{"compound": "gaseous tris(acetylacetonato)rhodium (Rh(acac)3)", "system": "Rh atom (bonded to 6 O), isolated molecule", "method": "r2SCAN+rVV10", "length of the Rh–O bond [Å]": 2.00}